First-principles data

Formula	System	Functional	Remark	Result
α-cristobalite SiO2(101) with 4.9 single silanols per nm²	surface O atom (bonded to H and Si, and to Hf of the adsorbate; level with the adsorbate-free surface's top heavy atom) beside the adsorbed product of the step O-HfCl3* + tBuOH → O-HfCl2(OtBu)* + HCl (earlier: HfCl4 binds at O-H and loses Cl as HCl), coverage 0.61 per nm²	r²SCAN+rVV10	the product may have lower forms	bond length O-H 0.97 Å; bond length O-Si 1.67 Å; bond length O-Hf (to the adsorbate) 2.37 Å
amorphous InGaZnO4 bearing 6.9 OH groups per square nanometer	surface O atom (bonded to H and In, and to Al of the adsorbate; 0.4 Å above the adsorbate-free surface's top heavy atom) beside the adsorbed product of the step O-AlMeCl* + H2O → O-AlCl(OH)* + CH4 (earlier: AlMe2Cl monomer binds at O-H and loses Me as CH4), adsorbate coverage of 0.86 per nm²	r²SCAN+rVV10	one small patch, and a learned potential made the glass; the surface is metastable, as it has a lower form; the product may have lower forms	bond length O-H 0.96 Å; bond length O-In 2.19 Å; bond length O-Al (to the adsorbate) 1.82 Å
amorphous Al2O3 bearing 7.2 OH groups per square nanometer	surface O atom (bonded to H and 2 Al; donating an H bond to O; 3.1 Å below the adsorbate-free surface's top heavy atom) beside intact adsorbed NH, adsorbate coverage of 0.90 per nm²	r²SCAN+rVV10	one small patch, and a learned potential made the glass; the surface is metastable, as it has a lower form; at best metastable, as a reacted form is lower; a bond of the surface opens	bond length O-H 1.01 Å; shortest bond length O-Al 1.77 Å; longest bond length O-Al 1.80 Å; hydrogen-bond length from H to its acceptor (donated to O) 1.60 Å
hydroxylated (-111) surface of monoclinic HfO2 with 2.3 terminal and 2.3 bridging OH groups per nm²	surface O atom (bonded to H and Hf, and to Hf of the adsorbate; donating an H bond to O; 0.3 Å above the adsorbate-free surface's top heavy atom) beside intact adsorbed HfCl4, adsorbate coverage of 0.76 per nm²	r²SCAN+rVV10	partly dissociated, with a bond stretched by over 18%; at best metastable, as a reacted form is lower; a bond of the surface opens	bond length O-H 0.99 Å; bond length O-Hf 2.16 Å; bond length O-Hf (to the adsorbate) 2.01 Å; hydrogen-bond length from H to its acceptor (donated to O) 1.77 Å